First-principles data

PBEsol gives the (010) surface of Sc3P2 in Pnma, orthorhombic (7.5 Å film) a density of states within about 0.2 eV of the Fermi level of 0.932 states/eV per atom.
PBEsol predicts that Ti2Ge in I4/mmm has a density of states within about 0.2 eV of the Fermi level of 0.914 states/eV per atom.
r2SCAN+SOC gives the (10-10) surface of YSc2Al6 in P6/mmm, hexagonal (6.7 Å film) (remark: doubtful) a density of states within about 0.2 eV of the Fermi level of 0.640 states/eV per atom.
LDA gives the (110) surface of NbAu4Ag in P4/mmm, tetragonal (8.1 Å film) a density of states within about 0.2 eV of the Fermi level of 0.608 states/eV per atom.
HISS gives the (010) surface of Sc2IrCoGa4 in Amm2, orthorhombic (10.2 Å film) a density of states within about 0.2 eV of the Fermi level of 0.522 states/eV per atom.
r2SCAN gives InGa2Sn in P4/nmm, tetragonal (remark: doubtful) a density of states within about 0.2 eV of the Fermi level of 0.501 states/eV per atom.
HISS gives the (11-20) surface of YAgAl4Ge2 in R-3m, rhombohedral (10.5 Å film) a density of states within about 0.2 eV of the Fermi level of 0.311 states/eV per atom.
PBEsol predicts that a (100) film of HfRhPtIn (about 8 Å thick, with Ga for the outermost In) has a density of states within about 0.2 eV of the Fermi level of 0.548 states/eV per atom.
r2SCAN gives the (110) surface of Pd2In in C2/m, monoclinic (11.1 Å film) a density of states within about 0.2 eV of the Fermi level of 0.364 states/eV per atom.
r2SCAN+D3(BJ)-ATM gives the (100) surface of BaPd2Sn2 in P4/nmm (4.7 Å film) a density of states within about 0.2 eV of the Fermi level of 0.598 states/eV per atom.
r2SCAN gives the (10-11) surface of RhCo4 in R-3m (4.4 Å film) a density of states within about 0.2 eV of the Fermi level of 0.860 states/eV per atom, a spin polarisation near the Fermi level of -62.60 % and a largest spin moment on one atom of 2.148 μB.
r2SCAN+SOC predicts that the (001) surface of Zr2TiRh3 in Immm, orthorhombic (14.6 Å film) has a density of states within about 0.2 eV of the Fermi level of 0.504 states/eV per atom.